Simulation summary

Task: estimate the r2SCAN+rVV10 result for an N atom (in C10H29N4Ta; bonded to C and Ta) of reacted Ta(NtBu)(NMe2)3 (turned into C10H29N4Ta (with H2 from the slab, on O)) on silanol-terminated SiO2 (α-cristobalite, (101) face) with 4.9 single ≡Si–OH sites per nm² (surface concentration Γ = 0.61 nm⁻²) (remark: other products may be lower).
Answer: bond length N-C 1.45 Å, bond length N-Ta 1.76 Å and height above the adsorbate-free surface's top heavy atom 2.9 Å